First-principles data

Within HSE, rhombohedral potassium iridium sulfide (KIrS$_2$) [R3m, No. 160] (-1.5% uniaxial strain along [0001]) is found to have a calculated band-gap energy of 2.3 eV. Ca3N2 [P-3m1] was studied in GW (G0W0 from r²SCAN), where its calculated band-gap energy equals 2.7 eV. In experiments on Ca3N2 (α, anti-bixbyite, Ia-3), the band gap is 1.55 eV. Within WC, tetragonal intermetallic Ta$_7$Pt [I4/mmm, No. 139] is found to have a calculated band-gap energy of 0.0 eV. orthorhombic Cd$_4$SeTe$_3$ [Pmm2, No. 25] was studied in HSE, where its calculated band-gap energy equals 1.3 eV. BaSrSc2Se6 [Cm] was studied in HSE, where its calculated band-gap energy equals 2.5 eV. Within v2-sregTM, CaBi2ZrO6 [R3] (at 3 GPa) is found to have a calculated band-gap energy of 3.3 eV. Within HSE, Rb2HgZnF6 [Fm-3m] is found to have a calculated band-gap energy of 3.7 eV. RbCu3Se2 [P-3m1] was studied in GW (G0W0 from r²SCAN), where its calculated band-gap energy equals 1.9 eV.